First-principles data

Na4WO5 (P-1, #2) | r²SCAN | bulk modulus 55 GPa